AgRhF6 in P-1, (10-1) facet, F termination above 2 F
functional: r²SCAN
site-projected magnetic moment of the outermost Ag atoms: 0.34 Bohr magnetons
site-projected magnetic moment of the outermost Rh atoms: 0.73 Bohr magnetons

juangodoyite Na2Cu(CO3)2, (100) facet, NaO termination above O
functional: r²SCAN
site-projected magnetic moment of the outermost Cu atoms: 0.66 Bohr magnetons

Sr2MnReO6 double perovskite, (10-1) facet, O termination above O and O
functional: r²SCAN
site-projected magnetic moment of the outermost Mn atoms: 3.70 Bohr magnetons
site-projected magnetic moment of the outermost Re atoms: 0.24 Bohr magnetons

Fe5Ga2Si in I4/mmm, (101) facet, half a plane of Fe termination above half a plane of Si, half a plane of Fe and Ga
functional: r²SCAN
site-projected magnetic moment of the outermost Fe atoms: 2.75 Bohr magnetons